Simulation summary

formula	system	method	remark	result
amorphous SiO$_{2}$ with a surface F density of 4.1 nm⁻²	reaction MoOCl4 → MoOCl3* + Cl*, 1.45 nm² cell	optB88-vdW//r2SCAN+rVV10	not checked against measurements; one patch of a glass that a learned potential made; the slab has a lower form	reaction energy (from the separated reactants to the adsorbed products) -1.03 eV
bare Cu(111) surface	reaction [C8H17O3P]H* + Hf(NMe2)4 → [C8H17O3P]Hf(NMe2)3* + HNMe2 (Hf(NMe2)4 = tetrakis(dimethylamido)hafnium) at a full inhibitor layer of octylphosphonic acid (bound by OctPO3H2 → PC8H18O3* + ½ H2; 5.4 per nm²), 1.48 nm² cell	rev-vdW-DF2//r2SCAN+rVV10	not checked against measurements; from a constrained structure, not a true saddle	transition-state energy (relative to the separated reactants) 9.40 eV; activation barrier (from the adsorbed state) 9.87 eV